Computed values

Formula	Symmetry	Theory	Result	experiment
UVN3	No. 62	r2SCAN	largest site-resolved magnetic moment 1.08 μ_B; volume magnetization μ0M 0.42 T; unsigned degree of spin polarisation at EF 90 %; energy of the lowest non-ferromagnetic order relative to the ferromagnetic state 20 meV per magnetic atom	-
MnCu2Zn	No. 216	r2SCAN	volumetric mass density 8.08 g/cm^3; cohesive energy Ec 3.17 eV/atom; D(EF) 0.41 per eV per atom	-
Li2Cr3VO8	No. 212	r2SCAN+U	magnetic moment 0.0 μ_B/atom	-
BaPd4CuPb3	Cmcm	r2SCAN	volumetric mass density 10.14 g/cm^3; energy relative to competing phases 75 meV per atom; cohesive energy Ec 3.78 eV/atom; D(EF) 0.47 per eV per atom	-
Ga3Te3I2Br	No. 157	r2SCAN+rVV10	volumetric mass density 5.02 g/cm^3; energy relative to competing phases 20 meV per atom; cohesive energy Ec 2.86 eV/atom	-
CsNaGeF6	No. 216	r2SCAN	incompressibility 30 GPa	-
V2O5	No. 11	r2SCAN+rVV10	formation enthalpy -2.5 eV/atom	V2O5 (Pmmn): formation enthalpy = -373 kcal/mol (298 K)
belloite (Cu(OH)Cl)	-	r2SCAN+rVV10	volumetric mass density 3.85 g/cm^3; energy relative to competing phases -8 meV per atom; cohesive energy Ec 3.58 eV/atom	Cu(OH)Cl (hexagonal): density = 3.78 g/cm³
AlHAsO4(OH)	No. 8	r2SCAN+rVV10	magnetic moment 0.0 μ_B/atom	-
V4Al	No. 139	r2SCAN	formation enthalpy -0.2 eV/atom	-
BaTe2O7	No. 74	PBE	formation enthalpy -1.3 eV/atom	-
Al2CrSe4	No. 12	r2SCAN	atomic volume 24 Å^3/atom	-